Calculated properties

Cs2ZrTe3O12 (R-3m)
functional: r2SCAN
splitting of the top two valence bands: 0.00 eV

SrTaO2N (Cc)
functional: r2SCAN
splitting of the top two valence bands: 0.70 eV

Li(NH3)B3H8 (Cc)
functional: r2SCAN+rVV10
splitting of the top two valence bands: 0.04 eV

NaMgCuH4 (P2_1/m)
functional: r2SCAN
splitting of the top two valence bands: 0.08 eV